[LDA on r2SCAN+rVV10 geometries] a free-standing (011) film of 7 cation layers cut from monoclinic (P21/c) Hf0.5Zr0.5O2, Hf and Zr in alternate planes, bare (remark: not checked against measurements): surface energy (mean of both faces) = 1.9 J/m2, energy relative to the bulk monoclinic (P21/c) phase = 649.1 meV per cation, magnitude of the difference between its faces' vacuum levels = 0.38 eV
[r2SCAN on r2SCAN+rVV10 geometries] vacuum-separated HfO2 (110) slab containing 8 cation layers and constructed from the monoclinic structure (space group P21/c), biaxially strained by -3%, no adsorbates (remark: not checked against measurements): surface energy (mean of both faces, relative to the equally strained crystal) = 1.8 J/m2, energy relative to the bulk monoclinic (P21/c) phase without strain = 597.4 meV per cation, energy of the equally strained crystal that it was cut from relative to the bulk monoclinic (P21/c) phase without strain = 89.7 meV per cation, magnitude of the difference between its faces' vacuum levels = 0.00 eV
[r2SCAN on r2SCAN+rVV10 geometries] vacuum-separated ZrO2 (111) slab containing 5 cation layers and constructed from the monoclinic structure (space group P21/c), biaxially strained by +1.5%, no adsorbates (remark: not checked against measurements): surface energy (mean of both faces, relative to the equally strained crystal) = 1.4 J/m2, energy relative to the bulk monoclinic (P21/c) phase without strain = 451.4 meV per cation, energy of the equally strained crystal that it was cut from relative to the bulk monoclinic (P21/c) phase without strain = 8.6 meV per cation, magnitude of the difference between its faces' vacuum levels = 0.00 eV